| Compound | Symmetry | Method | Bulk over shear modulus | Longitudinal sound speed [km/s] | Transverse sound speed [km/s] | Mean sound speed [km/s] | Debye temperature [K] | Minimum lattice thermal conductivity [W/(m K)] |
|---|---|---|---|---|---|---|---|---|
| C10H10CdCl2N2 | P21/c | r2SCAN+rVV10 | 2.69 | 3.31 | 1.65 | 1.85 | 246 | 0.73 |
| TlV₄O₁₀ | No. 2 | r2SCAN+U | 2.09 | 4.80 | 2.59 | 2.90 | 361 | 0.98 |